Crystal, Space group, Case, measured, Theory, Remark, Result
Ca3Cu2Zn2P4, P-3m1, -, -, r²SCAN, doubtful, calculated widest gap near the Fermi level 0.207 eV
W2Se3Te, Pmm2, -, -, B3PW91, -, calculated widest gap near the Fermi level 1.843 eV; calculated gap between filled and empty levels 1.843 eV
Mg2TiO4, Pbam, "Nb substituting for Ti, 1 in 4", -, r²SCAN, -, calculated widest gap near the Fermi level 2.589 eV; calculated gap between filled and empty levels 0.000 eV
rhombohedral PbBi2S4, "R-3m, #166", "neutral Bi self-interstitial, 28-atom cell", -, HSE, -, calculated widest gap near the Fermi level 0.235 eV; calculated gap between filled and empty levels 0.000 eV
orthorhombic HBiSe2O6, "Cmc2_1, #36", -, -, HSE06+D3(BJ), -, calculated widest gap near the Fermi level 5.193 eV; calculated gap between filled and empty levels 5.193 eV
NiTa2O6, P42/mnm, "Ag substituting for Ta, 1 in 8", -, r²SCAN, -, calculated widest gap near the Fermi level 0.927 eV; calculated gap between filled and empty levels 0.029 eV
orthorhombic MgSe, "Pmmn, #59", "Ag replacing Mg (site 2 of 2), 1 in 24", "undoped MgSe (zincblende, F-43m): band gap 4.0 eV", HSE, -, calculated widest gap near the Fermi level 2.331 eV; calculated gap between filled and empty levels 0.743 eV; net spin moment of the cell 1 μB; largest spin moment on one atom 0.198 μB
ilmenite-type ZnGeO3, "R-3, #148", "Au replacing Ge, 1 in 8", -, r²SCAN, doubtful, calculated widest gap near the Fermi level 1.098 eV
orthorhombic Ca3MgO4, "Cmmm, #65", "S replacing O (next to 5 Ca and 1 Mg), 1 in 16", -, HSE, -, calculated widest gap near the Fermi level 5.032 eV; calculated gap between filled and empty levels 5.032 eV
tetragonal Sn8GeSi7, "P-4, #81", "Ga replacing Sn (site 2 of 4), 1 in 16", -, r²SCAN, -, calculated widest gap near the Fermi level 0.236 eV; calculated gap between filled and empty levels 0.000 eV
orthorhombic NaHgPO4, "Cmcm, #63", "Si replacing P, 1 in 4", -, GGA-PBEsol, -, calculated widest gap near the Fermi level 1.719 eV; calculated gap between filled and empty levels 0.000 eV
trigonal SnP2O6F2, "P-3, #147", "Ge replacing P, 1 in 6", -, DFT-LDA, -, calculated widest gap near the Fermi level 4.029 eV; calculated gap between filled and empty levels 0.000 eV
rhombohedral MgY2SiO6, "R-3, #148", -, -, GGA-PBEsol, -, calculated widest gap near the Fermi level 5.210 eV; calculated gap between filled and empty levels 5.210 eV
trigonal Hf2ZrSnSe8, "P3m1, #156", "S replacing Se (site 2 of 8), 1 in 24", -, r2SCAN+rVV10, -, calculated widest gap near the Fermi level 0.664 eV; calculated gap between filled and empty levels 0.664 eV
hexagonal GeSb4Te7, -, "B replacing Sb (site 2 of 2), 1 in 12", "GeSb4Te7 (amorphous): optical gap 0.5 eV (film, optical transmission)", r2SCANh, -, calculated widest gap near the Fermi level 0.575 eV; calculated gap between filled and empty levels 0.575 eV
trigonal Ge2Si, "P-3m1, #164", "P replacing Ge (site 1 of 4), 1 in 24", -, HSE, -, calculated widest gap near the Fermi level 0.786 eV; calculated gap between filled and empty levels 0.000 eV
LiNiF3, R-3, -, -, DD-RSH-CAM, -, calculated widest gap near the Fermi level 10.62 eV; calculated gap between filled and empty levels 10.62 eV; largest spin moment on one atom 1.861 μB
trigonal CsScHgF6, "P312, #149", "neutral Cs self-interstitial, 27-atom cell", -, evGW@r2SCAN, doubtful, calculated widest gap near the Fermi level 3.836 eV
rhombohedral AcZnPO, "R-3m, #166", "neutral O self-interstitial, 32-atom cell", -, HISS+SOC, -, calculated widest gap near the Fermi level 1.992 eV; calculated gap between filled and empty levels 1.992 eV
tetragonal Cs2MnF5, "P4/mmm, #123", -, -, MS1, not the ground state; doubtful, calculated widest gap near the Fermi level 1.140 eV
V2O5, P-1, "As substituting for V (5-fold site), 1 in 8", undoped V2O5 (Pmmn): band gap 2.23 eV, HSE, -, calculated widest gap near the Fermi level 2.884 eV; calculated gap between filled and empty levels 2.884 eV
Ga6AlP3As4, Imm2, "Ge substituting for Ga (site 1 of 6), 1 in 12", -, HSE, -, calculated widest gap near the Fermi level 1.175 eV; calculated gap between filled and empty levels 0.000 eV
Bi2Ge3O9, P63/m, "As substituting for O (next to 1 Ge), 1 in 18", -, HSE, -, calculated widest gap near the Fermi level 1.831 eV; calculated gap between filled and empty levels 1.831 eV; net spin moment of the cell 1 μB; largest spin moment on one atom 0.412 μB
monoclinic CsRbHOCl, "Cm, #8", -, -, r2SCAN+D4, -, calculated widest gap near the Fermi level 3.790 eV; calculated gap between filled and empty levels 3.790 eV